Calculated properties

Compound	Space group	System	Theory	Mean atomic volume [Å3/atom]
NbAu5	Cmmm	+1% biaxial strain in the (001) plane	r2SCAN meta-GGA	17.7